1. SiI₃ (R3̄, rhombohedral): HSE06+D3 calculated direct band gap 4.024 eV, G_Hill 2.42 GPa, Young's modulus E in the Hill approximation 6.09 GPa, elastic stiffness c11 8.68 GPa, elastic stiffness c12 2.44 GPa, elastic stiffness c13 1.54 GPa
2. Cd2Hg2STe3 (R3m): SevenNet-l3i5 (machine-learned potential) bulk elastic modulus 35 GPa
3. orthorhombic Ta₃N₅, applied [001]–[010] shear of +6.75%: HSE06 calculated direct band gap 2.409 eV
4. ethylene glycol (C₂H₆O₂): r2SCAN+rVV10 calculated band gap 6.11 eV